## beta-KBH4, (001) surface, thickness t = 6.5 Å
MACE-MPA-0 (machine-learned potential) results
surface formation energy: 0.2 J/m²

## cubic CdO (space group Pm-3n), neutral Va_Cd, in the cadmium-rich limit, using a cell of 24 atoms
SevenNet-l3i5 (machine-learned potential) results
formation enthalpy: 4.0 eV

## CaZrFe4Si4 (space group P4/mmm), Zn substituting for Si (5-fold site), 1 in 16
DFT-HSE06 results
DOS within ~0.4 eV of EF: 0.270 states/eV per atom
spin polarization near EF: 1.37 %
net spin magnetic moment per cell: 28.23 μB
largest atomic spin magnetic moment: 2.728 μB

## orthorhombic CuZn3Ga (space group Cmcm), (010) surface, thickness t = 11.5 Å
DFT (LDA) results
work function Φ: 4.0 eV

## HgZn4S2Te3 (space group Cm)
DFT-r2SCAN results
calculated largest energy gap near the Fermi level: 0.840 eV
calculated HOMO-LUMO energy gap ΔEHL: 0.840 eV

## YSeF (space group P-6m2)
DFT-PBEsol results
G_VRH: 50.36 GPa
Hill-averaged Young's modulus: 129.4 GPa
elastic stiffness coefficient c11: 188.4 GPa
elastic stiffness coefficient c12: 99.65 GPa

## W2NiIr3Co2 (space group Pm)
DFT-HSE06 results
calculated E_gap: 0.0 eV

## orthorhombic ordered In0.5Ga0.5P0.75As0.25 (space group Amm2), Ti_In, 1-in-8 replacement
rVV10 results
net spin magnetic moment per cell: 0.983 μB
largest atomic spin magnetic moment: 0.722 μB